[r2SCAN] Rh [Fm-3m], under a constant hydrostatic pressure of 4 GPa, in tension along [100], other stresses relaxed, stress and strain counted from the hydrostatic state (remark: run without spin, though a magnetic state lies lower at the highest stress; past the first instability in r2SCAN): distance between the Rh-Rh neighbours that the load stretches most (at 27.5% tensile strain) = 2.996 Å, distance between the Rh-Rh neighbours that the load stretches most (at 30% tensile strain) = 3.030 Å, distance between the Rh-Rh neighbours that the load stretches most (at 32.5% tensile strain) = 3.066 Å, distance between the Rh-Rh neighbours that the load stretches most (at 35% tensile strain) = 3.101 Å, distance between the Rh-Rh neighbours that the load stretches most (at 37.5% tensile strain) = 3.137 Å